DFT results

DFT (PBEsol) gives a (10-11) surface slab of BaGa3 (about 7 Å thick) a work function of 3.47 eV. DFT (PBEsol) gives Se substituting for Te in Zn4S3Te (Amm2) (1 in 4) a calculated max. energy gap near EF of 0.913 eV and a calculated occupied-unoccupied gap of 0.913 eV. HSE06 hybrid DFT predicts that a neutral Cl vacancy (site 1 of 2) in Na2SrSnCl6 (R3) (30-atom cell) has an average outward displacement of the defect's nearest neighbors of 0.037 Å and a maximum displacement of a host atom from its unrelaxed position of 0.416 Å. HSE06 hybrid DFT gives orthorhombic CsO4I (Pnma) a calculated Eg (direct) of 4.822 eV.